Within r²SCAN, NaBiTi₂O₆ (bismuth sodium titanate) [C2/c] is found to have a B0 of 51 GPa.
Within PET-OMat-S (machine-learned potential), TaSb (tantalum antimonide) [P2₁3] is found to have a Hill shear modulus of 50.73 GPa, an E_Hill of 135.6 GPa, a stiffness matrix element C11 of 195.9 GPa, a stiffness matrix element C12 of 109.4 GPa, a stiffness matrix element C44 of 56.41 GPa and a polycrystalline Poisson's ratio ν (Hill average) of 0.337.
ordered GaP₀.₈₇₅Sb₀.₁₂₅ [I4̄2m] (+0.8% equibiaxial strain in (001)) was studied in r²SCAN, where its calculated Eg (direct) equals 1.500 eV.
Li₃MgRu₄Zn₄ intermetallic [Cm] was studied in HSE (remark: doubtful: it includes the strain energy of another functional's geometry), where its formation energy equals 0.00 eV atom⁻¹.
Within r²SCAN, Mg₄La₄BiP₃O₂ [Amm2] is found to have a Debye temperature from elastic constants of 367.3 K.
Within PET-OMat-S (machine-learned potential), Sc₃CAs [Cmcm] (remark: without LO-TO splitting) is found to have a maximum zone-center phonon frequency (no LO-TO splitting) of 515 cm^-1.
Within SOGGA11-X, LiAlO2 [I-42d] (I-42d order) is found to have a calculated Eg of 9.24 eV.
Within PBEsol+SOC, Fe2Pt [P-3m1] (at 20 GPa) is found to have a density of states within about 0.2 eV of the Fermi energy of 1.170 states/eV per atom, a largest single-site spin moment (m_max) of 2.656 μ_B and a maximum magnitude of the site-projected orbital moment of 0.090 μ_B.
Within GGA-PBEsol, Hg2BeTe3 [P-3m1] is found to have a formation energy of 0.00 eV atom⁻¹.
VSn₂S₄Se₂ [C2/m] was studied in rVV10, where its mass density equals 4.576 g/cm^3, its mean NN distance equals 2.535 Å, its lattice parameter a equals 13.40 Å, its b lattice parameter equals 3.637 Å, its lattice parameter c equals 8.733 Å and its interaxial angle β in the conventional cell equals 101.7 deg.
Within MS2, RuPt intermetallic [Pm3̄m] (cell parameters taken from RuAl) is found to have a density of states within about 0.2 eV of the Fermi energy of 1.138 states/eV per atom and an average electron speed at the Fermi level of 4.825 10⁵ m/s.
Ag₂HgSiSe₃Te [Cm] was studied in PET-OMat-S (machine-learned potential), where its minimum optical phonon frequency ω_min at the Γ point (imaginary modes negative) equals 21.10 cm^-1.
CrTa₄NbGe₆ (chromium tantalum niobium germanide) [P2/m] was studied in LDA, where its magnetic moment per atom equals 0.23 μB per atom.
PtPdGe₂ (platinum palladium germanide) [Pmn2₁] (+1.5% equibiaxial strain in (001)) was studied in r²SCAN, where its lattice parameter a equals 3.709 Å, its b lattice parameter equals 5.848 Å, its lattice parameter c equals 6.094 Å, its mass density equals 11.22 g/cm^3, its mean NN distance equals 2.494 Å and its minimum distance from Pt to its nearest neighbors equals 2.503 Å.
URuSn₅ intermetallic [P4/mmm] was studied in GAM (remark: doubtful), where its V/N equals 23.3 A^3/atom.
Within r²SCAN, stannite Ag₂ZnSiSe₄ (-0.5% equibiaxial strain in (001)) is found to have a strain-induced change in total energy of 0.254 meV atom⁻¹ and an average of the two in-plane principal stresses (tension taken as positive) of -0.317 GPa.